Calculated properties

Task: estimate the HSE06 on r2SCAN geometries result for an O atom (bonded to 3 In and 1 Zn at 2.01 to 2.34 Å) in amorphous In-Ga-Zn oxide (In:Ga:Zn = 3:1:2) (defect-free, quenched sample 1) (remark: such values missed their lab check; a learned potential made the glass).
Answer: C_Q (e²qQ/h) of ¹⁷O 3.16 MHz

Task: estimate the r2SCAN+rVV10 result for a Ti atom (in C6H18N3Ti; bonded to 3 N, and to 2 O of the surface) of the adsorbed product of the step Ti(NMe2)4 → Ti(NMe2)3* + NMe2* on Ru(0001)-p(2×2)-O (θ = 1/4, hcp sites) (surface concentration Γ = 0.99 nm⁻²) (remark: the product may have lower forms).
Answer: Ti-N bond length (min) 1.93 Å, d_max(Ti–N) 2.11 Å, shortest Ti–O bond length to the surface 1.89 Å, maximum Ti–O bond distance to the substrate 2.09 Å and height above the topmost non-hydrogen atom of the adsorbate-free surface 1.5 Å

Q: What does r2SCAN with semicore states give for an O atom (bonded to 4 In at 2.07 to 2.21 Å) in am-In2O3 (sample 1, generated by quenching, no defect introduced) (remark: such values missed their lab check; a learned potential made the glass)?
A: The C_Q (e²qQ/h) of ¹⁷O is -1.56 MHz.

Q: What does RPBE//rev-vdW-DF2 give for the conversion of the SiI2OC(CH3)(CHC(CH3)(O)) adsorbate to acetylacetonate and SiI2 adspecies at the Si-terminated (011) surface of the MnP-type phase of RhSi (unit cell with b < a < c) (acac: acetylacetonate)?
A: The transition-state energy relative to the adsorbed reactant is 0.95 eV.

Task: estimate the HSE06 on r2SCAN geometries result for an O atom (bonded to 3 In and 1 Zn; 3.90 Å from the defect) at interstitial H (charge -1; as a hydroxyl; nearest metals Zn at 2.4 Å, In at 2.4 Å, In at 2.8 Å, Zn at 3.0 Å and In at 3.0 Å) in a-In-Zn-O (cation ratio In:Zn = 1:2) (remark: such values missed their lab check; a learned potential made the glass; it may ionize in a larger cell; metals trap two of the electrons, and in HSE06 such forms are almost never as stable as charge +1).
Answer: C_Q (e²qQ/h) of ¹⁷O -2.79 MHz

Q: What does r2SCAN+rVV10 give for one Ru atom on a free-standing graphene monolayer with a divacancy and 4 substitutional N at its rim (remark: this method missed its lab check)?
A: The adsorption energy at the most stable site, relative to the isolated atom (positive = bound) is 7.07 eV, the transition-state energy for penetration relative to the free atom is -7.05 eV, the formation energy at the most stable site, referenced to bulk Ru is -0.39 eV, the formation energy of the pass-through transition state, referenced to bulk Ru is -0.37 eV, the most favorable site energy, adatom on the perfect sheet as reference is -5.63 eV and the energy of the penetration transition state referenced to the adatom on the pristine sheet is -5.61 eV.

Task: estimate the scalar-relativistic MP2 result for a neutral Y atom interacting with a neutral Cd atom in vacuum (lowest-energy state found, zero impact parameter, as a function of c.m. collision energy) (remark: not checked against measurements).
Answer: r_min at 3 eV 2.164 Å, r_min at 10 eV 1.808 Å, r_min at 30 eV 1.495 Å, r_min at 100 eV 1.180 Å, r_min at 300 eV 0.927 Å and r_min at 1000 eV 0.688 Å

Task: estimate the RPBE//rev-vdW-DF2 result for the reaction 1/4 Ni2Si(s) + SiHCl3(g) → 1/2 NiSi(s) + 3/4 SiCl4(g) + 1/2 H2(g) (remark: not checked against measurements).
Answer: ΔEel for the reaction 0.00 eV, reaction Gibbs energy at 200 °C with all gaseous species at partial pressures of 1 bar -0.07 eV, reaction Gibbs energy at 300 °C with all gaseous species at partial pressures of 1 bar -0.07 eV and reaction Gibbs energy at 400 °C with all gaseous species at partial pressures of 1 bar -0.08 eV

Task: estimate the ωB97X-D3(BJ) result for gaseous SiCl3CH2CHCH2.
Answer: electric dipole magnitude 1.86 D

Task: estimate the r2SCAN on r2SCAN+rVV10 geometries result for the adsorbed product of the step O-H* + O-Hf(OMe)3* → (O)2Hf(OMe)2* + MeOH (earlier: Hf(OMe)4 monomer binds at O-H and loses OMe as MeOH) on HfO2(-111) (monoclinic, hydroxylated, 2.3 terminal OH nm⁻² + 2.3 bridging OH nm⁻²) (surface concentration Γ = 0.76 nm⁻²) (remark: the product may have lower forms).
Answer: E_vac(with adsorbate) − E_vac(without adsorbate) -0.40 eV

Task: estimate the transition-state theory on rev-vdW-DF2//r2SCAN+rVV10 result for the reaction GeCl4(g) → GeCl3* + Cl* (dissociative adsorption) at the two atoms of one dimer (bare Ge and bare Ge) on otherwise H-saturated Si(001)(2×1) (2.36 nm² slab cell) (remark: r2SCAN+rVV10 missed its lab check on barriers).
Answer: log10 of the gas-surface reaction rate in s⁻¹ per free site at a reactant gas pressure of 1 Torr and 400 °C 2.9, log10 of the gas-surface reaction rate in s⁻¹ per free site at a reactant gas pressure of 1 Torr and 600 °C 2.6, log10 of the gas-surface reaction rate in s⁻¹ per free site at a reactant gas pressure of 1 Torr and 800 °C 2.5, log10 of the gas-surface reaction rate in s⁻¹ per free site at a reactant gas pressure of 1 Torr and 1000 °C 2.5, base-10 logarithm of the rate constant (s⁻¹) at 400 °C, with the adsorbed state as the initial state 11.0 and base-10 logarithm of the rate constant (s⁻¹) at 600 °C, with the adsorbed state as the initial state 11.3

Q: What does binary-encounter-Bethe (BEB) theory on Hartree-Fock orbitals with an ωB97M-V threshold give for gaseous AlCl(OtBu) (name: (tert-butoxo)chloroaluminium) (remark: not checked against measurements)?
A: The total electron-impact ionization cross section Q_ion(10 eV) is 0.297 Å², the total electron-impact ionization cross section Q_ion(12 eV) is 0.623 Å², the total electron-impact ionization cross section Q_ion(15 eV) is 2.07 Å², the total electron-impact ionization cross section Q_ion(20 eV) is 6.00 Å², the total electron-impact ionization cross section Q_ion(30 eV) is 11.7 Å² and the total electron-impact ionization cross section Q_ion(50 eV) is 16.5 Å².

Q: What does r2SCAN+rVV10 give for free-standing SnO2 in the rutile structure (P42/mnm, (101) slab, thickness = 6 cation layers) (with 3 adsorbed HF per face in a 27 Å² surface unit cell) (remark: not checked against measurements)?
A: The surface energy (mean of both faces, relative to the crystal and free HF at 0 K) is -1.00 J/m2, the energy relative to bulk rutile (P42/mnm) and isolated HF at 0 K is -281.7 meV per cation and the ΔE_ads per HF vs. the bare slab (exothermic if negative) is -1.656 eV.

Task: estimate the scalar-relativistic r2SCAN result for a neutral Ni atom interacting with a neutral Rb atom in vacuum (lowest-lying state found, taken as positive with the positive pole at Rb).
Answer: dipole moment with the atoms 1.2 Å apart 3.59 D, dipole moment with the atoms 1.3 Å apart 3.99 D, dipole moment with the atoms 1.4 Å apart 4.37 D, dipole moment with the atoms 1.5 Å apart 4.71 D, dipole moment with the atoms 1.6 Å apart 5.02 D and dipole moment with the atoms 1.8 Å apart 5.52 D

Q: What does ωB97M-V//ωB97X-D3(BJ) give for the unimolecular decomposition GeH2Cl2⁻ → Cl⁻ + GeH2Cl in vacuum (remark: not checked against measurements)?
A: The fragmentation energy at 0 K is 1.46 eV.

Q: What does scalar-relativistic PBE0 give for a neutral Mg atom interacting with a neutral Tc atom in vacuum (lowest-energy state found, zero impact parameter, as a function of c.m. collision energy) (remark: not checked against measurements)?
A: The r_min at 1 eV is 2.013 Å, the r_min at 3 eV is 1.808 Å, the r_min at 10 eV is 1.536 Å, the r_min at 30 eV is 1.269 Å, the r_min at 100 eV is 0.986 Å and the r_min at 300 eV is 0.727 Å.

Task: estimate the r²SCAN result for an O atom (neighbours Ga at 1.88 Å (which has 5 O), In at 2.13 Å (4 O), In at 2.15 Å (7 O); 3.18 Å from the defect) at interstitial H (charge -1; as H on metal; nearest metals In at 1.8 Å, In at 2.0 Å, Ga at 3.3 Å, Ga at 3.4 Å and Ga at 3.5 Å) in a-In-Ga-O (cation ratio In:Ga = 3:1) (remark: not checked against measurements; a learned potential made the glass; usually not the lowest form at this charge; includes a lasting rearrangement of the glass; without the cell's charged background, about 0.2 eV higher per unit of positive charge; with the core hole its sign may differ).
Answer: initial-state oxygen 1s core-electron binding energy minus its mean value in the film without defects -0.53 eV and initial-state ΔBE(O 1s) vs. the same atom without the defect -0.49 eV

Q: What does LAK give for B2GaIr5Mg2 [P4/mbm] (after r2SCAN structural relaxation)?
A: The Fermi velocity averaged over the Fermi surface is 7.45 ×10⁵ m/s.

Task: estimate the HSE06 on r2SCAN geometries result for a Ga atom (bonded to 4 O; 2.49 Å from the defect) at interstitial H (charge +1; as a hydroxyl; nearest metals Zn at 2.3 Å, Ga at 2.5 Å, In at 2.7 Å, Zn at 2.8 Å and Ga at 3.0 Å) in amorphous multicomponent oxide with In, Ga and Zn cations in a mole ratio of 1:2:1 (remark: such values missed their lab check; a learned potential made the glass; includes a lasting rearrangement of the glass).
Answer: ⁷¹Ga NMR quadrupolar coupling parameter C_Q 20.3 MHz

Task: estimate the r2SCAN+rVV10//rev-vdW-DF2 result for the reaction Co(CH3C(O)CHC(CH2)O)(acac)* → Co(acac)* + CH3C(O)CHC(CH2)O* on Co(0001) (acac: acetylacetonate) (remark: this method puts whole depositions too far uphill; its magnetic state may differ from rev-vdW-DF2's).
Answer: ΔE of reaction with adsorbates at infinite separation 0.27 eV

Q: What does r2SCAN + a Boltzmann size-effect model give for alpha′-Ag3In [Pm-3m] ((001) top surface, current in that plane and perpendicular to [100], single crystal with fully diffuse surfaces) (remark: not checked against measurements; its bulk resistivity comes from a calculation that missed its lab check)?
A: The film resistivity ρ at t = 5 nm, T = 295 K is 12.0 μΩ·cm, the film resistivity ρ at t = 10 nm, T = 295 K is 9.12 μΩ·cm and the film resistivity ρ at t = 20 nm, T = 295 K is 7.46 μΩ·cm.

Q: What does ωB97X-D3(BJ) give for gaseous AlMe2Cl (name: chlorodimethylaluminium (DMAC))?
A: The Hirshfeld partial charge on aluminum is 0.58 e, the sum of Hirshfeld atomic charges within each CH3 ligand is -0.17 e and the Hirshfeld partial charge on chlorine is -0.24 e.

Q: What does RPBE//rev-vdW-DF2 give for the reaction cyclo[CCCH2CH2CCHCH2CH]* + O* → cyclo[CCCH2CH2CCCH2CH]* + OH* on Rh(211) (remark: not checked against measurements)?
A: The ΔE of reaction with adsorbates at infinite separation is -0.55 eV.

Task: estimate the DD-r2SCAN result for interstitial W in wurtzite GaN [P63mc] (lowest-energy structure taken separately for each charge) (remark: not checked against measurements).
Answer: transition level ε(4+/3+) measured from the VBM 1.13 eV, linear pressure coefficient of ε(+4/+3) − E_VBM -9 meV/GPa and pressure coefficient of the energy separation from the (+4/+3) level up to the CBM 46 meV/GPa